First-principles data

a-SiO₂ with 4.1 F/nm², (cyclopentadienyl)tris(dimethylamido)hafnium adsorbed, 1.45 nm² supercell / rev-vdW-DF2//r2SCAN+rVV10 (remark: not checked against measurements; one patch of a glass that a learned potential made; the slab has a lower form) / molecular adsorption energy (negative if bound): -0.68 eV